Compound; Space group; Case; Functional; Remark; Result
Sc4Rh3Au; P4/mmm; 197Au nuclear gamma resonance (NGR) spectrum; r²SCAN; -; "nuclear quadrupole splitting of Au 0.12 mm/s; electric field gradient V_zz at Au 1.11 ×10²¹ V/m²; asymmetry parameter η of the Au EFG tensor 0.00"
Ni5Rh5Pt2; C2/m; -; r2SCAN + spin-orbit coupling; -; "Pt orbital magnetic moment (spin quantization axis along b) 0.080 μ_B; Pt orbital moment for magnetization along [0.81 0 1] 0.091 μ_B"
Sr3NiIrO6; R-3c; -; r2SCAN+U shifted to the HSE06 gap; -; α at 589 nm (direct transitions only) 21 per μm
Cs2AgBiCl6 double perovskite; Fm-3m; on the r2SCAN+rVV10 structure; G0W0 from PBE; -; calculated direct gap E_g^dir 4.43 eV
Zr3Al4C6; R-3m; holes; HSE06 + spin-orbit coupling; -; "thermoelectric power at 300 K and a carrier density of 1e+18 cm⁻³ -2 uV/K; thermoelectric power at 300 K and a carrier density of 1e+19 cm⁻³ -2 uV/K"
Na2Li3IrO6; C2/m; 193Ir Mössbauer spectrum; r²SCAN; -; "nuclear quadrupole splitting of Ir 1.43 mm/s; electric field gradient V_zz at Ir 9.29 ×10²¹ V/m²; asymmetry parameter η of the Ir EFG tensor 0.05"
P42/nmc Zn3P2(001) on Fd-3m ZnGa2O4(100); -; -; r2SCAN+rVV10 with HSE06 band edges; this method missed its lab check; "valence band offset ΔE_v (positive if lower in the substrate) 2.50 eV; conduction band offset ΔE_c (positive if lower in the substrate) -0.75 eV"
CaBi2; Cmcm; -; r2SCAN + spin-orbit coupling; The undoped crystal's own electrons and holes change the coefficient by 10 μV/K or more up to 10²¹ per cm³ at 300 K, up to 10²¹ at 600 K and up to 10²¹ at 900 K, and the second set's often at heavier doping and lower temperature too. Those values, of which some even have their sign reversed, hang on the overlap, and on giving electrons and holes the same relaxation time. r2SCAN can close a real gap; thermopower of the undoped material at 300 K assuming DOS-proportional scattering 0 uV/K
LiRa3IrO6; C2/c; -; r2SCAN shifted to the HSE06 gap; -; α at 589 nm (direct transitions only) 19 per μm
SrLaMgTaO6; Pc; O vacancy, site 2a at 0.0 0.48 0.79; DD-RSH-CAM; -; (2-/-) double acceptor level below the conduction band 0.60 eV
PtCuAuIn; I-4m2; 197Au nuclear gamma resonance (NGR) spectrum; r²SCAN; -; "nuclear quadrupole splitting of Au 1.64 mm/s; electric field gradient V_zz at Au 15.4 ×10²¹ V/m²; asymmetry parameter η of the Au EFG tensor 0.00"
1L-HfS2 contacted by antimony(01-12); -; -; r2SCAN+rVV10; -; "interlayer distance 3.245 angstrom; vacuum level (VL) shift due to the added sheet 0.924 eV"
Mg2(AsO4)F; Cc; -; r²SCAN; -; valence-band Fröhlich constant 10.8
LiNbO3-type ZnSnO3; R3c; Sb on Sn's site, in the growth that favours it most; r2SCAN with HSE06 band edges; -; E_form (E_F at midgap) -1.29 eV
LiCr2TiSe6; P-3m1; neutral Cr monovacancy (VCr), Cr-rich; r2SCAN+rVV10; ends as Li on Cr's site, 4.8 Å from a vacancy of Li; formation enthalpy 3.95 eV
sinoite (disilicon dinitride oxide); -; defect pair of C substituting for N and an O-on-N antisite (CN–ON); HSE06; shallow levels aren't counted; "highest stable charge state 1 e; lowest stable charge state -2 e"